Computed values

gas-phase dissociative electron attachment e⁻ + Ta(NtBu)(NMe2)2 → Ta(NtBu)(NMe2) + NMe2⁻
functional: PBE0-D3(BJ)//ωB97X-D3(BJ)
remark: not checked against measurements
thermodynamic threshold energy at 0 K: 3.54 eV

dissociative attachment process e + CFCl₂ → F⁻ + CCl₂ in the gas phase
functional: PBE0-D3(BJ)//ωB97X-D3(BJ)
remark: not checked against measurements
thermodynamic threshold energy at 0 K: 1.12 eV

the gas-phase dissociative electron attachment e⁻ + AlH(nBu) → AlH⁻ + nBu
functional: B2GP-PLYP-D3(BJ)//ωB97X-D3(BJ)
remark: not checked against measurements
thermodynamic threshold energy at 0 K: 1.65 eV

formation of the CH₃CF₂⁺/H⁻ ion pair in electron collisions with free CH₃CHF₂ molecules, parent molecule: 1,1-difluoroethane
functional: ωB97M-V//ωB97X-D3(BJ)
remark: not checked against measurements
thermodynamic threshold energy at 0 K: 11.12 eV

the gas-phase dissociative electron attachment e⁻ + CFClBr → CClBr⁻ + F
functional: CCSD(T)//ωB97X-D3(BJ)
remark: not checked against measurements
thermodynamic threshold energy at 0 K: 2.35 eV

the gas-phase dissociative electron attachment e⁻ + BCl3(NH3) → BCl3⁻ + NH3
functional: B2GP-PLYP-D3(BJ)//ωB97X-D3(BJ)
remark: not checked against measurements
thermodynamic threshold energy at 0 K: 0.50 eV

gas-phase electron-impact dissociative ionization TiCl(OH)₃ + e⁻ → Cl⁺ + Ti(OH)₃ + 2e⁻
functional: CCSD(T)//ωB97X-D3(BJ)
remark: not checked against measurements; some of this molecule's thresholds have a large triples correction
thermodynamic threshold energy at 0 K: 17.15 eV

dissociative electron ionisation of isolated RuO₂(OH) (products: RuO₂, OH⁺, 2 e⁻)
functional: CCSD(T)//ωB97X-D3(BJ)
remark: not checked against measurements; some of this molecule's thresholds have a large triples correction
thermodynamic threshold energy at 0 K: 16.22 eV